| Compound | System | Theory | Remark | Shortest bond length Mo-Mo [Å] | Longest bond length Mo-Mo [Å] | Bond length Mo-Cl (to the adsorbate) [Å] | Bond length Mo-Ti (to the adsorbate) [Å] |
|---|---|---|---|---|---|---|---|
| clean (110) surface of molybdenum | surface Mo atom (bonded to 10 Mo, and to Cl and Ti of the adsorbate; 0.1 Å above the adsorbate-free surface's top heavy atom; one of 2 alike) beside the adsorbed product of the step TiCl2* → TiCl* + Cl* (earlier: TiCl4 dissociates at its bond to Cl, then the fragment gives Cl to the face), coverage = 0.89/nm2 | r2SCAN+rVV10 | the product may have lower forms | 2.64 | 3.20 | 2.51 | 2.93 |